Calculated properties

TiZr3O8 (P-43m) was studied in HSEsol, where its theoretical lowest direct band-gap energy E_dir equals 5.124 eV.